compound  case  theory  remark  result
one Cl atom filling a single Mo vacancy 3.1 Å beneath the Si-terminated (112) facet of tetragonal-phase MoSi2  Cl relaxes off the site  rev-vdW-DF2  -  Cl height above the topmost atoms of the clean surface -2.67 Å; Δr(Cl) relative to the lattice site 0.98 Å; nearest-neighbor Cl–Si distance 2.31 Å; AIM atomic charge q_Cl -0.93 e; maximum host-atom displacement Δr_max 0.71 Å
dissociative electron capture by gaseous BHBr2 to give BBr2 + H⁻  -  CCSD(T)//ωB97X-D3(BJ)  not checked against measurements  minimum energy thermochemically required for the reaction at 0 K 3.67 eV
OH-terminated amorphous SiO2 (4.1 OH nm⁻²)  reaction O-H* + SiH2I2 → O-SiHI2* + H2 (first ligand exchange), 1.45 nm² cell  transition-state theory on HSE06-D3(BJ)//r2SCAN+rVV10 with a ωB97M-V cluster correction  r2SCAN+rVV10 missed its lab check on barriers; a lower path may exist; one patch of a glass that a learned potential made  decadic logarithm of the unimolecular rate constant (s⁻¹) for reaction of the adsorbed complex at 300 °C -1.9; decadic logarithm of the unimolecular rate constant (s⁻¹) for reaction of the adsorbed complex at 400 °C 0.0
the gas-phase dissociation Pt(PF3) → Pt + PF3  -  CCSD(T)//ωB97X-D3(BJ)  not checked against measurements; includes a large, rough spin-orbit shift; a ground state's spin is unsure  BDE at 0 K 3.02 eV
amorphous AlOF  reaction AlI* + F* + HI(g) → AlI2* + HF(g) at a top Al atom (originally bonded to 4 F and 2 O), in a rebuilt form of the surface, 1.39 nm² cell  rev-vdW-DF2//r2SCAN+rVV10  not checked against measurements; a state may be metastable; one site of one small amorphous model  ligand uptake energy (negative = exothermic) 0.78 eV
glassy InGaZnO4  O atom (bonded to 2 In and 2 Zn; 3.24 Å from the defect) at interstitial H (charge -1; as H on metal; nearest metals Zn at 1.7 Å, Ga at 1.9 Å, In at 3.0 Å, In at 3.3 Å and Zn at 3.4 Å)  r2SCAN meta-GGA  such values missed their lab check; a learned potential made the glass; usually not the lowest form at this charge  ¹⁷O quadrupole coupling constant (C_Q) -2.41 MHz; EFG tensor asymmetry 0.34
SiMe3(NHSiMe3) adsorbed on hydroxylated monoclinic HfO2(-111), with 2.3 terminal OH and 2.3 bridging OH per nm²  coverage 0.76 per nm², intact  r2SCAN+rVV10  -  shortest bond from adsorbate N to surface Hf 2.46 Å; length of the shortest N-H···O H-bond, measured from the adsorbate H atom to the acceptor 2.00 Å; largest change in silicon-nitrogen bond length on adsorption 0.082 Å; largest change in nitrogen-hydrogen bond length on adsorption 0.027 Å; largest change in silicon-carbon bond length on adsorption 0.010 Å
dissociative electron ionisation of isolated WF(NH2) (products: WF, NH2⁺, 2 e⁻)  -  r2SCAN-D4//ωB97X-D3(BJ)  not checked against measurements; a ground state's spin is unsure  minimum energy thermochemically required for the reaction at 0 K 15.09 eV
reaction CN* → C* + N* on Si-terminated PtSi(011) (axes b < a < c)  -  harmonic transition-state theory on RPBE//rev-vdW-DF2  the surface itself rearranges; a much lower path may exist  200 °C forward rate constant, log10(k/s⁻¹) -30.7; 300 °C forward rate constant, log10(k/s⁻¹) -23.4; 400 °C forward rate constant, log10(k/s⁻¹) -18.2; lg(k_rev/s⁻¹) at 300 °C, site-normalised, unit coverages 2.8
gaseous Co(SiH3)(CO)  name: carbonyl(silyl)cobalt  PBE0-D3(BJ)//ωB97X-D3(BJ)  not checked against measurements  ionization energy without geometry relaxation 8.65 eV; IE_ad 7.60 eV; E(neutral) − E(anion) with both at the neutral equilibrium geometry 1.07 eV; adiabatic electron affinity Eea 1.45 eV
Si-substituted InGaZnO4 (R3m, 25% of the In sublattice, 3.1×10²¹ cm⁻³)  crystal with Ga and Zn in separate layers, periodic array of neutral dopants, at the undoped r2SCAN lattice, no spin-orbit coupling  LAK on r2SCAN geometries  not checked against measurements  height of the Fermi level above the conduction band bottom in the undoped crystal with the same free-electron density and a uniform neutralising background 1.961 eV
wurtzite gallium nitride  pair made of a silicon atom occupying a gallium lattice site and hydrogen at an interstitial site, charge 0, Cs symmetry, local vibrational mode: the 11th highest of 11, in a phonon gap  r2SCAN meta-GGA  its lab check passed, but had no case like this  harmonic vibrational wavenumber 393 cm⁻¹; ω_harm (defect ²⁸Si → ³⁰Si) 386 cm⁻¹
β-silicon carbide  cadmium atom occupying a silicon lattice site, charge +1, 3 unpaired electrons, no free-carrier scattering  PBEsol (partly with r2SCAN force constants) + T-matrix and Boltzmann transport  the same calculation in r2SCAN missed its lab check on dopants that give free carriers; the defect's scattering is probably a little low; leaves out scattering by the defect's spin or reorientation; may not be converged in the phonon mesh; from a small supercell, whose images affect the defect strongly; sensitive to a small gap between the defect's levels  lattice thermal conductivity at 300 K for a defect concentration of 1 × 10¹⁷ cm⁻³ 478 W/mK; kL (300 K, defect conc. 1e18 cm⁻³) 451 W/mK; phonon contribution to the thermal conductivity at 300 K with 1 × 10¹⁹ defects per cm³ 358 W/mK; phononic thermal conductivity at 300 K with 1 × 10²⁰ defects per cubic centimeter 177 W/mK
native oxide of molybdenum, modeled as amorphous MoO3 with 4.1 OH per nm²  reaction O-[C6H11]* + MoO2Cl2 → O-MoOCl2(O[C6H11])* at a full inhibitor layer of 3-hexyne (bound by hexyne + H* → C6H11*; 2.7 per nm²), 1.46 nm² cell, gas at 10 Pa  transition-state theory on HSE06-D3(BJ)//r2SCAN+rVV10  not checked against measurements; one patch of a glass that a learned potential made; the product can fall back, so it assumes a further step that takes 1 s; with estimated vibrations  base-10 logarithm of the per-site net rate in s⁻¹ at 250 °C, assuming no competing reactions -6.4; base-10 logarithm of the per-site net rate in s⁻¹ at 400 °C, assuming no competing reactions -7.2; base-10 logarithm of the per-site net rate in s⁻¹ at 550 °C, assuming no competing reactions -8.5
gaseous SnBr3I  name: tribromoiodotin  CCSD(T)//ωB97X-D3(BJ)  not checked against measurements  ionization energy without geometry relaxation 10.15 eV; IE_ad 9.81 eV; adiabatic electron affinity Eea 2.60 eV
single HCl molecule on a free-standing h-BN monolayer with a pore formed by removing one six-membered ring and passivating each of the 6 edge atoms with one H  -  transition-state theory on RPBE-D3(0) on r2SCAN+rVV10 geometries  not checked against measurements; rough, by a factor of ten or more; no tunnelling  decadic logarithm of the sheet penetration rate (s⁻¹ per opening, from free gas at 1 bar, 25 °C) -23.3; decadic logarithm of the sheet penetration rate (s⁻¹ per opening, from free gas at 1 bar, 400 °C) -7.6